| Crystal | Case | Functional | Remark | Result |
|---|---|---|---|---|
| AlH(CH₃)₂Cl* → Al(CH₃)₂Cl* + H* on θ-CuAl₂(101) (Al/Cu-terminated) | - | harmonic transition-state theory on r2SCAN+rVV10//rev-vdW-DF2 | the same calculation in rev-vdW-DF2 missed its lab check on barriers; a bond is so stretched that an adsorbate may be little more than its pieces; no saddle was found on the path | log10 of the forward rate constant in s⁻¹ (200 °C) 9.7; log10 of the forward rate constant in s⁻¹ (300 °C) 10.3; log10 of the forward rate constant in s⁻¹ (400 °C) 10.8 |
| reaction Ru(cymene)(chd)* → Ru(cyclo[C(CH(CH3)2)CHCHC(CH2)CHCH])(chd)* + H* on Ru(0001) precovered with 7.5 O per nm² | 1.59 nm² cell, chd: 1,3-cyclohexadiene, cymene: p-cymene | harmonic transition-state theory on RPBE//rev-vdW-DF2 | includes a transfer of charge that depends on the cell, and is probably overstated; may be too fast, as any rise to the separated fragments isn't counted | log10 of the forward rate constant in s⁻¹ (200 °C) -1.3; log10 of the forward rate constant in s⁻¹ (300 °C) 1.1; log10 of the forward rate constant in s⁻¹ (400 °C) 2.7 |
| decomposition of surface-bound MoOCl₃ to surface-bound MoOCl₂ and Cl on Mo(110) with 3.6 coadsorbed C₂H₅ per nm² | in-plane cell area 1.12 nm² | harmonic transition-state theory on r2SCAN+rVV10//rev-vdW-DF2 | the same calculation in rev-vdW-DF2 missed its lab check on clean surfaces' barriers; it may split as it lands; the layer rearranges into a higher form than its reference, and a lower one may exist; may be too fast, as any rise to the separated fragments isn't counted; further bonds break past the saddle | log10 of the forward rate constant in s⁻¹ (200 °C) 10.0; log10 of the forward rate constant in s⁻¹ (300 °C) 10.4; log10 of the forward rate constant in s⁻¹ (400 °C) 10.7 |
| decomposition of surface-bound CH₃C(CH₃)NCCH₃ to surface-bound CH₃C(CH₃)N and CH₃C on aluminum-terminated NiAl(100) | - | harmonic transition-state theory on optB88-vdW//rev-vdW-DF2 | the same calculation in rev-vdW-DF2 missed its lab check on barriers; a structure isn't fully relaxed | log10 of the forward rate constant in s⁻¹ (200 °C) 7.1; log10 of the forward rate constant in s⁻¹ (300 °C) 8.4; log10 of the forward rate constant in s⁻¹ (400 °C) 9.4; log10 of the backward rate constant in s⁻¹ (300 °C, per site at unit coverages) -3.4 |
| the reaction Al(iPr-amd)(CH3)2* → Al(CH3)2* + iPr-amd* on Co(0001) | iPr-amd: N,N'-diisopropylacetamidinate | harmonic transition-state theory on optB88-vdW//rev-vdW-DF2 | the same calculation in rev-vdW-DF2 missed its lab check on barriers; the barrier may be far too high, as the path may not begin at the reactant's lowest pose; only an estimate, as no saddle converged | log10 of the forward rate constant in s⁻¹ (200 °C) -4.2; log10 of the forward rate constant in s⁻¹ (300 °C) -1.7; log10 of the forward rate constant in s⁻¹ (400 °C) 0.0; log10 of the backward rate constant in s⁻¹ (300 °C, per site at unit coverages) -0.6; log10 of the reaction probability per collision from the gas (300 °C) -9.3 |
| the reaction cyclo[C(CHCH2)CH(O)CHCHCH]* → cyclo[C(CHCH)CH(O)CHCHCH]* + H* on Rh(100) | - | harmonic transition-state theory on RPBE//rev-vdW-DF2 | - | log10 of the forward rate constant in s⁻¹ (200 °C) 6.4; log10 of the forward rate constant in s⁻¹ (300 °C) 7.5; log10 of the forward rate constant in s⁻¹ (400 °C) 8.3; log10 of the backward rate constant in s⁻¹ (300 °C, per site at unit coverages) 8.4 |
| the reaction OCHCH2CO* → OCCH2CO* + H* on Ir(100) | - | harmonic transition-state theory on rev-vdW-DF2 | this method missed its lab check on barriers | log10 of the forward rate constant in s⁻¹ (200 °C) 10.7; log10 of the forward rate constant in s⁻¹ (300 °C) 11.1; log10 of the forward rate constant in s⁻¹ (400 °C) 11.4; log10 of the backward rate constant in s⁻¹ (300 °C, per site at unit coverages) 5.2 |
| cleavage of adsorbed SiI₃ into adsorbed SiI₂ and one I adatom on the Si-terminated (021) face of TiSi₂ in the C49 structure (lattice constants ordered a < c < b) | - | harmonic transition-state theory on r2SCAN+rVV10//rev-vdW-DF2 | the same calculation in rev-vdW-DF2 missed its lab check on barriers; the surface itself rearranges; an adsorbate has partly split; DFT didn't follow the whole path; the saddle is mainly another motion than the bond's breaking | log10 of the forward rate constant in s⁻¹ (200 °C) 9.7; log10 of the forward rate constant in s⁻¹ (300 °C) 10.2; log10 of the forward rate constant in s⁻¹ (400 °C) 10.6 |